crystal, symmetry, functional, result, experimental value
Zn2Co2La2C, C2/m, r²SCAN, mean Bader charge (La) 1.50 e; mean Bader charge (Co) -0.31 e; mean Bader charge (Zn) -0.54 e; mean Bader charge (C) -1.31 e, -
Al3CuGd3Ge2, P-62m, r²SCAN, "electrons per atom (filled shells, Al 3p) 2.2; band centre from the Fermi level (filled shells, Al 3p) -3.27 eV; electrons per atom (filled shells, Ge 4s) 1.3; band centre from the Fermi level (filled shells, Ge 4s) -8.84 eV; electrons per atom (filled shells, Ge 4p) 2.9; band centre from the Fermi level (filled shells, Ge 4p) -2.76 eV", -
C18H20CuN4O6, P-1, r2SCAN+rVV10, site moments (Cu) 0.64 μB, -
GaNaK2As2, Ibam, r2SCAN+rVV10, shear modulus 15.9 GPa; Young's modulus 39.5 GPa; Poisson ratio 0.25; density 3.32 g/cm³; hydrostatic bulk modulus 25.6 GPa; universal anisotropy index 0.51, density 3.25 g/cm³ (X-ray density)
Al2ZnMgSc4, R-3m, r²SCAN, resistivity times mean free path along worst axis 20.5 ×10⁻¹⁶ Ω m², -
Ca4MgRh, C2/c, r²SCAN, formation energy -0.21 eV per atom, -
K2SBr2Cl4, I4/m, r2SCAN+rVV10, nearest neighbours (S–Cl) 2.33 Å; nearest neighbours (S–Br) 2.49 Å; nearest neighbours (K–Cl) 3.30 Å, -
AgPd2Mg4, R-3m, r²SCAN, wavelength (dip in reflectance) 430 nm; reflectance (dip in reflectance) 53 %, -
CdSnBr4, C2/m, r2SCAN+SOC, valence spin splitting 0.00 meV; valence spin splitting coefficient α 0.00 eV Å; conduction spin splitting 0.00 meV; conduction spin splitting coefficient α 0.00 eV Å, -
LiBiCoF6, P-31c, r2SCAN+U, distance to the next valence band of its spin 0.00 eV, -
MnN4H10S2O8, P-1, r2SCAN+U+rVV10, elastic constant (C44) 10.9 GPa; elastic constant (C55) 17.2 GPa; elastic constant (C66) 32.8 GPa; elastic constant (C14) -1.5 GPa; elastic constant (C15) 1.3 GPa; elastic constant (C16) -8.7 GPa, -
PaSr2LiS5, Cmc21, r2SCAN+rVV10 shifted to the HSE06 gap, calculated onset above band gap 0.07 eV; onset of direct absorption at 10 per μm 3.12 eV; direct absorption at 589 nm 0.00 per μm; efficiency of an ideal solar cell 0.5 μm thick by direct absorption 12.4 %, -
SnCuAg2Se4, I-4, r2SCAN+rVV10, formation energy -0.24 eV per atom, -
TaYS4, C2/c, r2SCAN+SOC, valence spin splitting 0.00 meV; valence spin splitting coefficient α 0.00 eV Å; conduction spin splitting 0.00 meV; conduction spin splitting coefficient α 0.00 eV Å, -
FeHf2Si2, P4/mbm, r²SCAN, formation energy -0.70 eV per atom, -
Ca3SrBa2Te6, C2/m, r2SCAN+rVV10, bulk modulus 37 GPa, -
X2-Sc2SiO5, C2/c, r²SCAN, "electrons per atom (filled shells, Sc 3d) 1.1; band centre from the valence band top (filled shells, Sc 3d) -2.35 eV; electrons per atom (filled shells, Si 3p) 0.9; band centre from the valence band top (filled shells, Si 3p) -3.81 eV; electrons per atom (filled shells, O 2p) 5.1; band centre from the valence band top (filled shells, O 2p) -2.04 eV", -
Sn2Ga2Mg, P4/mbm, r²SCAN, mean Bader basin volume (Mg) 8.3 Å³; mean Bader basin volume (Ga) 22.8 Å³; mean Bader basin volume (Sn) 29.2 Å³, -
Ni(UO2)2(AsO4)2·12H2O, P-1, r2SCAN+U+rVV10, shear modulus 14.1 GPa; Young's modulus 36.2 GPa; Poisson ratio 0.28; density 3.37 g/cm³; hydrostatic bulk modulus 27.6 GPa; universal anisotropy index 1.8, -
TiMn3O6, P1, r2SCAN+U, elastic constant (C44) 65.3 GPa; elastic constant (C55) 66.3 GPa; elastic constant (C66) 72.5 GPa; elastic constant (C14) -4.9 GPa; elastic constant (C15) 1.8 GPa; elastic constant (C16) -29.2 GPa, -
orthorhombic PdS2, -, r2SCAN+rVV10, elastic constant (C11) 195 GPa; elastic constant (C12) 29.8 GPa; elastic constant (C13) 30.4 GPa; elastic constant (C22) 238 GPa; elastic constant (C23) 23.7 GPa; elastic constant (C33) 36.5 GPa, -
Mg3TeSe2, Cc, r2SCAN+rVV10, distance to the next valence band 0.06 eV, -
Ru2ReN10H30Cl10, C2/m, r2SCAN+rVV10, mean Bader charge (Ru) 1.36 e; mean Bader charge (Re) 1.83 e; mean Bader charge (N) -1.13 e; mean Bader charge (H) 0.43 e; mean Bader charge (Cl) -0.62 e, -
PdRhGe2, Pmn21, r²SCAN, calculated band gap 0.00 eV, -
Al4Au4Y3, Immm, r²SCAN, colour CIELAB (L*) 77; colour CIELAB (a*) -1; colour CIELAB (b*) 0.00; colour CIELAB (C*) 1, -
AlW2, P-3m1, r²SCAN, nearest neighbours (W–W) 2.66 Å; nearest neighbours (Al–Al) 2.72 Å, -
Mg3Ir, P63cm, r²SCAN, bulk modulus 81 GPa, -
ThI2Br2, C2/m, r2SCAN+rVV10, formation energy -1.65 eV per atom, -
TiPt2Si, Cmcm, r²SCAN, elastic constant (C44) 63.9 GPa; elastic constant (C55) 91.0 GPa; elastic constant (C66) 61.3 GPa, -
HfAgLiCl6, P-31c, r²SCAN, field gradient Vzz (Li) -0.005 ×10²¹ V/m²; field gradient's asymmetry (Li) 0.00; quadrupole coupling size (Li) 0.0049 MHz; highest NQR line (Li) 0.0024 MHz; field gradient Vzz (Ag) -0.54 ×10²¹ V/m²; field gradient's asymmetry (Ag) 0.00, -
VAgSrTe3, P21/m, HSE06, calculated least direct gap 0.75 eV, -
Sc2TiO5, Pnma, r²SCAN, formation energy -3.63 eV per atom, -